According to DFT-r2SCAN, an O atom (bonded to 2 In and 1 Ga; to 3 In and 1 Ga without the defect; 3.77 Å from the defect) at interstitial H (charge -1; as a hydroxyl; nearest metals Ga at 2.4 Å, In at 2.4 Å, Zn at 2.5 Å, Zn at 2.7 Å and In at 3.1 Å) in amorphous oxide with a metal composition of In:Ga:Zn = 2:2:1 (remark: such values missed their lab check; a learned potential made the glass; metals trap two of the electrons, and in HSE06 such forms are almost never as stable as charge +1; includes a lasting rearrangement of the glass) has a quadrupole coupling C_Q of ¹⁷O of 4.98 MHz and a field-gradient asymmetry η of 0.49.
At the LAK on r2SCAN geometries level, an O atom (bonded to 1 In and 2 Ga; 2.62 Å from the defect) at an O vacancy (charge +2; the missing O was bonded to 1 In and 2 Ga; nearest metals Ga at 2.2 Å, In at 2.5 Å, Ga at 2.7 Å, Ga at 3.2 Å and In at 3.7 Å) in amorphous InGaZnO4 (cooled at 3 K/ps) (remark: such values missed their lab check; a learned potential made the glass; includes a lasting rearrangement of the glass) shows a quadrupole coupling C_Q of ¹⁷O of 4.97 MHz.